HfZr2Ni2Pd2Sb4 (Pm)
functional: r²SCAN
Pd 4d PDOS per atom integrated over occupied states: 9.3
normalized first moment of the occupied Pd 4d projected density of states about EF: -3.60 eV
Sb 5s PDOS per atom integrated over occupied states: 1.5
normalized first moment of the occupied Sb 5s projected density of states about EF: -10.39 eV
Sb 5p PDOS per atom integrated over occupied states: 3.6
normalized first moment of the occupied Sb 5p projected density of states about EF: -3.83 eV

Mg17IrAl11 (Cm)
functional: r²SCAN
Ir 5d PDOS per atom integrated over occupied states: 8.5
normalized first moment of the occupied Ir 5d projected density of states about EF: -2.84 eV
Al 3p PDOS per atom integrated over occupied states: 3.1
normalized first moment of the occupied Al 3p projected density of states about EF: -3.20 eV

ScTaRuRh (F-43m)
functional: r²SCAN
Rh 4d PDOS per atom integrated over occupied states: 8.3
normalized first moment of the occupied Rh 4d projected density of states about EF: -3.69 eV

Tl2InBr3 (R-3c)
functional: r²SCAN+rVV10
Br 4p PDOS per atom integrated over occupied states: 5.3
occupied Br 4p band centre relative to the VBM: -2.99 eV

RbSr(CO3)F (P-6m2)
functional: r²SCAN
F 2p PDOS per atom integrated over occupied states: 5.8
occupied F 2p band centre relative to the VBM: -2.81 eV

CuZr4Se8 (F-43m)
functional: r²SCAN
Cu 3d PDOS per atom integrated over occupied states: 9.7
normalized first moment of the occupied Cu 3d projected density of states about EF: -2.45 eV
Zr 4d PDOS per atom integrated over occupied states: 2.7
Se 4p PDOS per atom integrated over occupied states: 4.6
normalized first moment of the occupied Se 4p projected density of states about EF: -3.66 eV

FeAl (R-3m)
functional: r²SCAN
Fe 3d PDOS per atom integrated over occupied states: 6.8
normalized first moment of the occupied Fe 3d projected density of states about EF: -2.72 eV
Al 3p PDOS per atom integrated over occupied states: 2.4
normalized first moment of the occupied Al 3p projected density of states about EF: -4.02 eV

double perovskite Sr2CaUO6
functional: r²SCAN
U 6d PDOS per atom integrated over occupied states: 1.8
occupied U 6d band centre relative to the VBM: -2.82 eV
U 5f PDOS per atom integrated over occupied states: 2.5
occupied U 5f band centre relative to the VBM: -1.58 eV
O 2p PDOS per atom integrated over occupied states: 4.9
occupied O 2p band centre relative to the VBM: -1.62 eV